Within r2SCAN+D3(BJ), TiHf2Te6 [No. 12] is found to have a shortest Ti nearest-neighbour distance of 2.796 Å and a longest Ti–neighbour distance in the first coordination sphere of 2.797 Å.